{"formula": "iridium", "sg": "Fm-3m, no. 225", "case": "Sb randomly substituted for Ir, 12.0 per 100 lattice sites", "xc": "r2SCAN on PBEsol geometries", "electronic density of states at the Fermi energy, N(EF) [states/(eV atom)]": 0.85}
{"formula": "fourth transition state in the aqueous cleavage of the B-N bond of B(NH2)2-NHB(NH2)2 (a cluster model of boron nitride) by water", "case": "3 further explicit waters, in pure water, associative path; at this point: B-N breaks", "xc": "ωB97M-V/SMD//B3LYP-D4", "Wiberg bond index of the B–N bond to the leaving group": 0.28, "IAO-derived charge of the boron center [e]": 0.81, "IAO charge q(N) of the leaving atom [e]": -0.78}
{"formula": "Pt2Al3", "sg": "P-3m1, no. 164", "case": "free-standing [2-1-10] NW (diameter 0.76 nm), 12 atoms per repeat, as Al7Pt5", "xc": "RPBE on rescaled r2SCAN geometries", "remark": "not checked against measurements", "per-atom excess energy E_exc vs. bulk (0 K, extra atoms vs. Pt metal) [eV per atom]": 0.845, "E_excess/A_nominal at 0 K (surplus atoms vs. metallic Pt) [J/m²]": 1.57}
{"formula": "gaseous SnH2(OMe)", "case": "name: dihydrido(methoxo)tin", "xc": "binary-encounter-Bethe (BEB) theory on G0W0 levels//ωB97X-D3(BJ)", "remark": "this method missed its lab check", "total electron-impact ionization cross section at the peak [Å²]": 9.93}
{"formula": "ferroelectric orthorhombic hafnium oxide", "case": "(Y_Hf–Y_Hf) defect complex, charge -1, spin 1/2, about C1 symmetry, nucleus: O with 3 Hf at 2.05 to 2.28 Å, 2.37 Å from the atom with the most spin", "xc": "r2SCAN on HSE06 geometries", "remark": "this charge is never the stable one; the electron may be partly the host's own; in a test radical the isotropic part was over 25% off the all-electron value", "isotropic ¹⁷O hyperfine constant A_iso [MHz]": -46.8, "axial component of the ¹⁷O hyperfine tensor, (A∥ − A_iso)/2 [MHz]": -43.8}
{"formula": "antipolar o-ZrO2 (Pbca) with 6.25% of cation sites occupied by Al and 6.25% by Ta", "case": "clamped to the polar phase's (001) plane at 0% biaxial strain, in its own lowest orientation, one quasi-random Zr28Al2Ta2O64 cell", "xc": "r2SCAN+rVV10", "remark": "not checked against measurements", "shortest axis of the pseudocubic unit cell [Å]": 4.988, "intermediate pseudocubic lattice constant [Å]": 5.019, "largest of the three pseudocubic cell lengths [Å]": 5.273}
{"formula": "bare (010) surface of NiSi (space group Pnma, b < a and b < c)", "case": "Ni atom (bonded to 4 C, and to Si and 2 Ni of the surface) of intact adsorbed Ni(CO)4, coverage 0.89 per nm²", "xc": "PBEsol ΔSCF on r2SCAN+rVV10 geometries", "remark": "its lab check passed, but had no case like this; the thin slab distorts; the surface is metastable, as it has a lower form; partly dissociated, with a bond stretched by over 18%; its calibration, in a metal, may not carry over; at best metastable, as a reacted form is lower; less sure for a transition metal in a compound", "Ni 2p3/2 core-level binding energy relative to EF (calibrated against one experimental peak) [eV]": 854.04}
{"formula": "boron nitride", "case": "primary N recoil, hexagonal BN structure, bonded to 3 B, 192-atom cell at 0 K, at r2SCAN+rVV10's lattice, kicked along [0.16 -1 0.84 0.47], 60° from pointing at a bonded neighbour, on a line that passes 1.0 Å from the N atom 4.2 Å ahead", "xc": "r2SCAN molecular dynamics", "remark": "not checked against measurements", "displacement threshold Td for residual damage of any type [eV]": 23.7, "threshold displacement energy for Frenkel pair formation (not necessarily involving the struck atom) [eV]": 23.7}
{"formula": "InP (111)A (clean, 2x2 reconstruction)", "case": "reaction GaCl3(g) → GaCl2* + Cl* (dissociative adsorption; GaCl2 goes to the P atom and Cl to the In atom) at two bonded surface atoms (bare In and bare P), 1.80 nm² cell", "xc": "r2SCAN+rVV10", "zero-point correction to Ea from the adsorbed state [eV]": -0.01, "zero-point energy correction to the transition-state energy relative to the separated reactants [eV]": 0.01, "zero-point correction to E_ads before reaction [eV]": 0.03}
{"formula": "titanium monosilicide", "sg": "Pnma, no. 62", "case": "Au_Ti, rich limits set by the pure elements or spontaneous vacancies, ignoring other compounds", "xc": "DFT-r2SCAN", "remark": "not checked against measurements", "solution energy of Au under Ti-rich conditions, relative to bulk Au [eV]": 3.50, "solution energy of Au under Si-rich conditions, relative to bulk Au [eV]": 1.89}
{"formula": "bare Rh(111)", "case": "N atom (in NH; bonded to H, and to 3 Rh of the surface) of the adsorbed product of the step NH2* → NH* + H* (earlier: NH2 is adsorbed alone), coverage 1.01 per nm²", "xc": "PBEsol ΔSCF on r2SCAN+rVV10 geometries", "remark": "not checked against measurements; the product may have lower forms", "work-function-corrected N 1s binding energy shift vs. N with 3 bonded H neighbours in NH3 vapour (Φ of the adsorbate-free surface added) [eV]": -2.37}
{"formula": "wurtzite Al0.67Sc0.33N(0001) capacitor with Ru(0001) electrodes under short-circuit boundary conditions", "case": "8 cation planes thick, ordered alloy with zigzag chains of the rarer cation, hcp Ru strained to fit the film, abrupt single-domain model, with 1/3 N removed for each outermost cation at its top interface, at the top electrode", "xc": "PBEsol with a finer k-mesh on r2SCAN+rVV10 geometries", "remark": "the same calculation in r2SCAN+rVV10 missed its lab check; includes any change in the interface's bonding", "electron barrier change ΔΦn upon polarization switching (away from the electrode minus toward it) [eV]": 0.44}
{"formula": "rutile TiO2 with 2 Zn for Ti and 4 Ta for Ti in 12 formula units", "case": "lowest arrangement found, stress-free, space group Cmmm, the ideal rutile cell's axes a ≤ b, single domain at 0 K and fixed strain", "xc": "DFT-PBEsol", "remark": "the same calculation in r2SCAN+rVV10 missed its lab check; undoped rutile TiO2 comes out much too soft", "εr along b between E = −1 and +1 MV/cm": 143, "b-axis polarization induced by an electric field of 1 MV/cm [μC/cm²]": 12.53, "energy-storage density W at E = 1 MV/cm (E ∥ b) [J/cm³]": 5.51}
{"formula": "the aqueous cleavage of the Si-O bond of Si(C6H5)(OH)2-OSiH3 (a cluster model of a low-k film or a silane's monolayer) by F⁻", "case": "3 further explicit waters, etchant at 1 mol/L, associative path", "xc": "ωB97M-V/C-PCM//B3LYP-D4", "remark": "this method missed its lab check", "free energy of activation ΔG_act (25 °C, max. rise from reactants or any prior minimum) [kJ/mol]": 55.3, "lg(k/s⁻¹) per bond from Eyring theory at 25 °C and c(etchant) = 1 mol/L": 3.1}
{"formula": "wet-chemical oxidation of the Ge–Ge bond in the germanium model GeH(GeH3)2-GeH3 with aqueous H2O2 as the oxidant", "case": "3 further explicit waters, etchant at 1 mol/L, one-step oxidation", "xc": "B3LYP-D4/C-PCM", "remark": "this method missed its lab check; ωB97M-V's barriers for Ge and SiGe are far above those from measured etch rates", "Gibbs free energy increase at 25 °C between the two points that define the ωB97M-V barrier [kJ/mol]": 166.7}
{"formula": "N_O near the a-Al2O3/a-In3GaZn2O8 interface", "case": "6.9 Å into the amorphous In3GaZn2O8 from interface 1", "xc": "TASK", "remark": "one site in one model; a metastable level in HSE06; the glass itself may hold the carrier; includes a wider rearrangement of the stack; its depth differs with its charge; the same calculation in HSE06 missed its lab check", "Et − Ev (+5/+4), a-In3GaZn2O8 [eV]": 0.83, "Et − Ev (+4/+3), a-In3GaZn2O8 [eV]": 0.12}